Computed values

Formula & Space group & Case & Theory & Remark & Nearest-neighbor distance of C in bulk, q = -1 [angstrom] & Lowdin charge of C, bulk defect in charge state -1 [e] \\
\hline
gallium arsenide & F-43m, No. 216 & C substituting for As at the As-core Lomer edge dislocation, Burgers vector 1/2⟨110⟩, line along ⟨110⟩, glide plane (001), core structure: 5/7 ring, one defect per 16.0 Å of line & DFT-r2SCAN & the crystal between the cell's cores is strongly sheared & 2.04 & -0.75 \\